Calculations on Pb2ZrTiO6 (lead zirconate titanate 50/50) (Pmm2, No. 25) (started as Pm) with DFT-PBEsol yield a formation energy of -2.48 eV per atom.
With SevenNet-0 (machine-learned potential), we obtain for SnSi3C4 (R3m, No. 160) a formation energy of 0.89 eV per atom.
With PET-OMAD-S (machine-learned potential), we obtain for B3P2N (Cmc2_1, No. 36) a formation energy of -0.49 eV per atom.
Calculations on Nb3TaSb4 (C2, No. 5) with MACE-MPA-0 (machine-learned potential) yield a formation energy of -0.08 eV per atom.